DFT results

formula  space group  case  method  remark  result
Ti2N  P42/mnm  anti-rutile-type structure, in tension along [100], other stresses relaxed  r2SCAN  -  strain energy (at 1% tensile strain) 0.6 meV/atom; strain energy (at 2.5% tensile strain) 3.9 meV/atom; strain energy (at 5% tensile strain) 16.2 meV/atom; strain energy (at 7.5% tensile strain) 37.1 meV/atom; strain energy (at 10% tensile strain) 66.0 meV/atom; strain energy (at 12.5% tensile strain) 101.7 meV/atom
Sn4Ni3  C2/m, No. 12  Ni3Sn4-type structure, axes b < c < a, β = 105°, in shear on (010) along [001], other stresses relaxed  r2SCAN  -  strain energy (at 1.4% shear strain) 0.7 meV/atom; strain energy (at 3.5% shear strain) 4.1 meV/atom; strain energy (at 7% shear strain) 15.9 meV/atom; strain energy (at 10.5% shear strain) 34.9 meV/atom; strain energy (at 14% shear strain) 60.1 meV/atom; strain energy (at 17.5% shear strain) 89.9 meV/atom
Ru  P63/mmc  ordered alloy with Ti on 1 of 16 Ru sites, neutral Ru15Ti cell of symmetry P-6m2, in tension along [0001], other stresses relaxed  r2SCAN  run without spin, though a magnetic state lies lower at the highest stress  strain energy (at 15% tensile strain) 324.1 meV/atom